First-principles data

Q: What does HSE give for monoclinic Cs5InCl6 (No. 12)?
A: The computed band gap is 4.89 eV.

Q: What does r²SCAN give for monoclinic Zr7In3 (No. 12)?
A: The computed band gap is 0.00 eV.

Q: What does HSE give for tetragonal Zr3Pd4Bi4 (No. 121)?
A: The computed band gap is 0.55 eV.

Task: estimate the r²SCAN result for hexagonal LaMg7 (No. 187).
Answer: computed band gap 0.00 eV

Q: What does HSE give for monoclinic RbCoRuCl6 (No. 5)?
A: The computed band gap is 2.11 eV.

Task: estimate the r²SCAN result for orthorhombic TlCuPuS3 (No. 63).
Answer: computed band gap 0.28 eV

Q: What does HSE give for triclinic Ag5CdCl12 (No. 2)?
A: The computed band gap is 1.42 eV.

Task: estimate the r²SCAN result for tetragonal LiBaHf2F11 (No. 87).
Answer: computed band gap 7.44 eV